methyl-terminated amorphous SiO2 with residual OH (2.8 Si-CH3 and 1.4 OH per nm²), a model of SiOCH, reaction O-H* + Ru(cymene)(chd) → O-Ru(cymene)(chd·H)* (Ru(cymene)(chd) = (1,3-cyclohexadiene)(p-cymene)ruthenium), 1.45 nm² cell, gas at 10 Pa by transition-state theory on HSE06-D3(BJ)//r2SCAN+rVV10 (remark: r2SCAN+rVV10 missed its lab check on sticking probabilities; a lower path may exist; one patch of a glass that a learned potential made; the product can fall back, so it assumes a further step that takes 1 s; the slab may have a lower form) => log10 of the net turnover frequency in s⁻¹ at 150 °C, neglecting competing reactions -10.2, log10 of the net turnover frequency in s⁻¹ at 250 °C, neglecting competing reactions -11.4, log10 of the net turnover frequency in s⁻¹ at 350 °C, neglecting competing reactions -12.2, log10 of the net turnover frequency in s⁻¹ at 450 °C, neglecting competing reactions -12.7
a-InGaZnO4 with 6.9 OH/nm², reaction O-H* + ZnEt2 → O-ZnEt* + C2H6 (first ligand exchange), 1.16 nm² cell by ωB97M-V//r2SCAN+rVV10 (remark: not checked against measurements; one patch of a glass that a learned potential made) => precursor-state adsorption energy before reaction (negative = bound) -1.27 eV, reaction energy from separated reactants to separated products -1.44 eV, reaction energy from separated reactants to separated products, best site found -1.68 eV, reaction energy from separated reactants to adsorbed products, before desorption -1.81 eV, desorption energy of the gaseous product 0.38 eV